Calculated properties

Si-substituted Pca2₁ HfO2, 6.25% of cation sites, (111) film, -1% biaxial strain, Hf30Si2O64 SQS cell, single domain, axis 1 = long axis, axis 3 ∥ P (fluorite reference); PBEsol (remark: not checked against measurements); effective piezoelectric coefficient d33,f of a clamped film along the film normal -3.11 pm/V
wurtzite AlN with Zn on 8.33% of the cation sites and Ti on 8.33% of the cation sites, (0001) film at +3% biaxial strain, one quasi-random Al40Zn4Ti4N48 cell, single domain; PBEsol (remark: the same calculation in r2SCAN+rVV10 missed its lab check); effective piezoelectric coefficient d33,f of a clamped film along the film normal 12.67 pm/V
wurtzite-structure AlN with 8.33% of its cation sites occupied by Gd, (0001)-oriented film at -1% biaxial strain, single Al44Gd4N48 special quasirandom structure, monodomain; r²SCAN (remark: the same calculation in r2SCAN+rVV10 missed its lab check); effective piezoelectric coefficient d33,f of a clamped film along the film normal 3.86 pm/V
oxygen-deficient ferroelectric o-phase HfO2 (Pca2_1), uncompensated, O-site vacancy fraction 3.12%, monodomain (001) epilayer, biaxial strain ε_∥ = -2%, Hf32O62 cell, longest lattice axis as 1, direction of P from the fluorite parent as 3; r²SCAN (remark: not checked against measurements); effective piezoelectric coefficient d33,f of a clamped film along the film normal -2.24 pm/V
Ge-substituted Pca2₁ Hf0.5Zr0.5O2, 6.25% of cation sites, (001) film, -1% biaxial strain, Hf15Zr15Ge2O64 SQS cell, single domain, axis 1 = long axis, axis 3 ∥ P (fluorite reference); LDA (remark: not checked against measurements); effective piezoelectric coefficient d33,f of a clamped film along the film normal -3.72 pm/V
polar orthorhombic (Pca21) ZrO2 with Er on 6.25% of the cation sites and compensating vacancies on 1.56% of the O sites, (111) film at -2% biaxial strain, one quasi-random Zr30Er2O63 cell, single domain, axis 1 the long one and 3 along the polarization as counted from fluorite; r²SCAN (remark: not checked against measurements); effective piezoelectric coefficient d33,f of a clamped film along the film normal -3.89 pm/V
HfO2 (polar orthorhombic Pca2₁) doped with Al on 12.5% of the cation sublattice and charge-balanced by vacancies on 3.12% of O sites, (001) film, +2% biaxial strain, Hf28Al4O62 SQS cell, single domain, axis 1 = long axis, axis 3 ∥ P (fluorite reference); LDA (remark: not checked against measurements; a more distorted form of the stress-free polar phase is lower); effective piezoelectric coefficient d33,f of a clamped film along the film normal -7.02 pm/V
wurtzite-structure GaN with 33.3% of its cation sites occupied by Lu, (0001)-oriented film at +3% biaxial strain, single Ga32Lu16N48 special quasirandom structure, monodomain; LDA (remark: the same calculation in r2SCAN+rVV10 missed its lab check); effective piezoelectric coefficient d33,f of a clamped film along the film normal 14.15 pm/V
wurtzite-structure GaN with 8.33% of its cation sites occupied by In, (0001)-oriented film at -3% biaxial strain, single Ga44In4N48 special quasirandom structure, monodomain; r²SCAN+rVV10 (remark: this method missed its lab check); effective piezoelectric coefficient d33,f of a clamped film along the film normal 1.17 pm/V
HfO2 (polar orthorhombic Pca2₁) doped with Gd on 6.25% of the cation sublattice and charge-balanced by vacancies on 1.56% of O sites, (111) film, +2% biaxial strain, Hf30Gd2O63 SQS cell, single domain, axis 1 = long axis, axis 3 ∥ P (fluorite reference); r²SCAN+rVV10 (remark: not checked against measurements); effective piezoelectric coefficient d33,f of a clamped film along the film normal -0.53 pm/V
wurtzite Al0.67Sc0.33N with Y on 8.33% of the cation sites, (0001) film at +1% biaxial strain, one quasi-random Al28Sc16Y4N48 cell, single domain; PBEsol (remark: the same calculation in r2SCAN+rVV10 missed its lab check); effective piezoelectric coefficient d33,f of a clamped film along the film normal 21.17 pm/V
wz-Al0.75Sc0.25N with Hf and compensating vacancies on 6.25% and 2.08% of the cation lattice sites, respectively, (0001)-oriented film at -1% biaxial strain, single Al32Sc12Hf3N48 special quasirandom structure, monodomain; r²SCAN+rVV10 (remark: this method missed its lab check); effective piezoelectric coefficient d33,f of a clamped film along the film normal 10.81 pm/V